Simulation summary

When initially bare a-InGaZnO4 after replacement of 0.9 O/nm² with Br (2 Br per O replaced) (1.16 nm² surface cell) is calculated with HSE06//r2SCAN+rVV10 (remark: one patch of a glass that a learned potential made), the valence band edge of the top half of the slab, referenced to the vacuum level is -8.02 eV and the lowest empty level of the top half of the slab, measured from vacuum is -5.09 eV.

We ran r2SCAN+rVV10 on the reaction O-H* + Hf(MeCp)2Me(OMe) → O-Hf(MeCp)2(OMe)* + CH4 (Hf(MeCp)2Me(OMe) = methoxo(methyl)bis(methylcyclopentadienyl)hafnium) on amorphous HfO2 with 6.7×10¹⁴ OH/cm² (1.19 nm² supercell) (remark: one patch of a glass that a learned potential made) and found that its d_TS(H–C) of the bond formed in the reaction is 1.48 Å, its d_TS(Hf–O) of the bond formed in the reaction is 2.13 Å, its d_TS(O–H) of the bond cleaved in the reaction is 1.14 Å, its d_TS(Hf–C) of the bond cleaved in the reaction is 2.67 Å and its lower limit of the transition-state imaginary frequency is 825 cm⁻¹.

We ran LAK ΔSCF on r2SCAN geometries on an O atom (neighbours Ga at 1.83 Å (which has 4 O), Zn at 2.00 Å (4 O), Zn at 2.04 Å (4 O), In at 2.22 Å (5 O)) in amorphous InGaZnO_x (In/Ga/Zn molar ratio 2/1/1) (quenched, defect-free, sample ID 7) (remark: not checked against measurements; a learned potential made the glass) and found that its O 1s binding energy relative to the average for oxygen in the defect-free film is 0.19 eV.

We ran optB88-vdW//rev-vdW-DF2 on a layer of CH3O adsorbed on the silicon/titanium-terminated (131) face of TiSi2 in the C54 structure (indexed with a < b < c) (surface cell area 1.11 nm²) (remark: not checked against measurements) and found that its integral formation energy per adsorbate at 0.9 nm⁻² coverage, vs. CH4(g), H2O(g) and H2(g) is -0.78 eV, its integral formation energy per adsorbate at 2.7 nm⁻² coverage, vs. CH4(g), H2O(g) and H2(g) is -0.79 eV, its integral formation energy per adsorbate at 5.4 nm⁻² coverage, vs. CH4(g), H2O(g) and H2(g) is -0.45 eV, its integral formation energy per adsorbate at 6.3 nm⁻² coverage, vs. CH4(g), H2O(g) and H2(g) is -0.34 eV, its integral formation energy per adsorbate at 9.0 nm⁻² coverage, vs. CH4(g), H2O(g) and H2(g) is -0.12 eV and its integral formation energy per adsorbate at 10.0 nm⁻² coverage, vs. CH4(g), H2O(g) and H2(g) is 0.06 eV.

We ran B2GP-PLYP-D3(BJ)//ωB97X-D3(BJ) on the gas-phase dissociative ionization e⁻ + GeMeF3 → GeF3⁺ + CH3 + 2 e⁻ (remark: not checked against measurements) and found that its 0 K thermochemical threshold energy is 13.74 eV.

We ran r2SCAN+rVV10 on Mo(NtBu)2(NMe2)2 adsorbed on hydroxylated monoclinic ZrO2(-111), with 4.5 bridging OH per nm² (coverage 0.56 per nm², intact) (remark: a bond of the surface opens) and found that its net QTAIM charge of the adsorbate is 0.07 e and its VL shift upon adsorption is -0.60 eV.

We ran detailed balance with unit sticking on optB88-vdW//rev-vdW-DF2 on CF4 adsorbed on Ir(111) (remark: the same calculation in rev-vdW-DF2 missed its lab check on binding energies) and found that its log10 of the thermal desorption rate constant k_des in s⁻¹ at 200 °C is 12.6, its log10 of the thermal desorption rate constant k_des in s⁻¹ at 300 °C is 12.8 and its log10 of the thermal desorption rate constant k_des in s⁻¹ at 400 °C is 13.0.

We ran HSE06 at r2SCAN's lattice on the Ca(Ga)–H(i) center in wurtzite gallium mononitride (charge 0, Cs symmetry, local vibrational mode: the highest of 4, mainly a stretch of N-H) and found that its harmonic vibrational frequency is 3447 cm⁻¹.